Computed values

## rhombohedral Ca-Ir-Ga-Al compound CaIrGaAl [R3m, No. 160]
DFT (r2SCAN) results
(ρλ)_ab: 12.37 10⁻¹⁶ Ω m²
ρ<sub>0λ</sub> along c: 221.6 10⁻¹⁶ Ω m²

## tetragonal Sc-Zn-Ag compound ScZnAg<sub>2</sub> [P4mm, No. 99], with the lattice vectors of ScAuAg<sub>2</sub>
DFT-PBEsol results
(ρλ)_ab: 12.02 10⁻¹⁶ Ω m²
ρ<sub>0λ</sub> along c: 10.43 10⁻¹⁶ Ω m²

## TaWMo3 [I4mm]
DFT-PBEsol results
(ρλ)_ab: 9.631 10⁻¹⁶ Ω m²
ρ<sub>0λ</sub> along c: 10.90 10⁻¹⁶ Ω m²
Poisson's ratio from the Hill-averaged bulk and shear moduli: 0.296
polycrystalline longitudinal elastic wave velocity v<sub>l</sub>: 5.728 km/s
aggregate shear-wave velocity V<sub>S</sub>: 3.086 km/s
θ<sub>D</sub> from the mean sound velocity: 408.7 K

## Zr2TiNi [P4mm]
DFT (r2SCAN) results
(ρλ)_ab: 11.09 10⁻¹⁶ Ω m²
ρ<sub>0λ</sub> along c: 15.49 10⁻¹⁶ Ω m²

## CuAs [P-3m1]
DFT-PBEsol results
(ρλ)_ab: 9.354 10⁻¹⁶ Ω m²
ρ<sub>0λ</sub> along c: 17.90 10⁻¹⁶ Ω m²

## tetragonal Ti-Ru-Pd-Ga compound TiRuPdGa [I-4m2, No. 119], with the lattice vectors of ZrRuPdGa
DFT (r2SCAN) results
remark: doubtful: two programs disagree under PBEsol
(ρλ)_ab: 132.5 10⁻¹⁶ Ω m²

## SrCa2Zn [P4/mmm]
DFT (r2SCAN) results
(ρλ)_ab: 18.38 10⁻¹⁶ Ω m²
ρ<sub>0λ</sub> along c: 16.93 10⁻¹⁶ Ω m²

## γ-titanium monoaluminide
DFT-PBEsol results
(ρλ)_ab: 8.037 10⁻¹⁶ Ω m²
ρ<sub>0λ</sub> along c: 10.11 10⁻¹⁶ Ω m²

## hexagonal molybdenum indium carbide Mo<sub>2</sub>InC [P-6m2, No. 187]
DFT-PBEsol results
(ρλ)_ab: 9.429 10⁻¹⁶ Ω m²
ρ<sub>0λ</sub> along c: 18.18 10⁻¹⁶ Ω m²

## Sc2SbTe [P-6m2], on the lattice of Sc2SbSe
DFT (r2SCAN) results
(ρλ)_ab: 23.15 10⁻¹⁶ Ω m²
ρ<sub>0λ</sub> along c: 16.66 10⁻¹⁶ Ω m²

## MgLaZn2In [I-4m2]
DFT-PBEsol results
(ρλ)_ab: 15.57 10⁻¹⁶ Ω m²
ρ<sub>0λ</sub> along c: 14.10 10⁻¹⁶ Ω m²
Poisson's ratio from the Hill-averaged bulk and shear moduli: 0.249
polycrystalline longitudinal elastic wave velocity v<sub>l</sub>: 4.329 km/s
aggregate shear-wave velocity V<sub>S</sub>: 2.503 km/s
θ<sub>D</sub> from the mean sound velocity: 296.0 K

## IrNiCu2 [P4mm]
DFT (r2SCAN) results
(ρλ)_ab: 6.304 10⁻¹⁶ Ω m²
ρ<sub>0λ</sub> along c: 14.38 10⁻¹⁶ Ω m²

## tetragonal titanium gallium silicide Ti<sub>4</sub>GaSi [I422, No. 97]
DFT-PBEsol results
(ρλ)_ab: 15.73 10⁻¹⁶ Ω m²
ρ<sub>0λ</sub> along c: 8.805 10⁻¹⁶ Ω m²
Poisson's ratio from the Hill-averaged bulk and shear moduli: 0.242
polycrystalline longitudinal elastic wave velocity v<sub>l</sub>: 6.965 km/s
aggregate shear-wave velocity V<sub>S</sub>: 4.064 km/s
θ<sub>D</sub> from the mean sound velocity: 537.0 K

## tetragonal Si<sub>3</sub>Sn [I4/mmm, No. 139]
DFT (r2SCAN) results
(ρλ)_ab: 3.987 10⁻¹⁶ Ω m²
ρ<sub>0λ</sub> along c: 5.130 10⁻¹⁶ Ω m²

## Ni2GaSb [P-6m2], on the lattice of Ni2SnSb
DFT-PBEsol results
(ρλ)_ab: 7.221 10⁻¹⁶ Ω m²
ρ<sub>0λ</sub> along c: 17.22 10⁻¹⁶ Ω m²

## tetragonal strontium nickel zinc nitride Sr<sub>2</sub>NiZnN [P4/mmm, No. 123]
DFT-PBEsol results
(ρλ)_ab: 21.98 10⁻¹⁶ Ω m²
ρ<sub>0λ</sub> along c: 6.408 10⁻¹⁶ Ω m²
Poisson's ratio from the Hill-averaged bulk and shear moduli: 0.276
polycrystalline longitudinal elastic wave velocity v<sub>l</sub>: 4.594 km/s
aggregate shear-wave velocity V<sub>S</sub>: 2.556 km/s
θ<sub>D</sub> from the mean sound velocity: 310.0 K